Simulation summary

Task: estimate the GW (G0W0 from HSE06) result for Ir1 K1 S2 [P-3m1].
Answer: calculated band gap 2.58 eV

Q: What does HSE12 give for Ni4 S4 Ti1 [I-42m]?
A: The calculated band gap is 0.00 eV.